Formula  Symmetry  System  Theory  Result
Pb2Sn2S3Se  R-3m  (10-10) surface, 6.0 Å film  SOGGA  work function 4.29 eV
Mn4CrSe8  R-3m, No. 166  point defect Ge_Mn (site 1 of 2), site fraction 1/8  MACE-MPA-0 (machine-learned potential)  substitution energy 0.73 eV